Si(nPr)(OMe)3 adsorbed on bare Cu(111), coverage 0.67 per nm², intact by rev-vdW-DF2 => shortest adsorbate–surface O–Cu distance 2.33 angstrom